Within harmonic transition-state theory on r2SCAN+rVV10//rev-vdW-DF2, the reaction Ni(dmap)2* + H* → Ni(dmap)* + Hdmap* on Ni(111) (Hdmap: 1-dimethylamino-2-propanol, dmap: 1-dimethylamino-2-propoxide) (remark: the same calculation in rev-vdW-DF2 missed its lab check on barriers; the saddle is only one stage's, and another may be higher; DFT didn't follow the whole path) is found to have a log10 of the forward rate constant in s⁻¹ (200 °C, per site at unit coverages) of 2.0, a log10 of the forward rate constant in s⁻¹ (300 °C, per site at unit coverages) of 4.1, a log10 of the forward rate constant in s⁻¹ (400 °C, per site at unit coverages) of 5.5 and a log10 of the backward rate constant in s⁻¹ (300 °C, per site at unit coverages) of 9.4.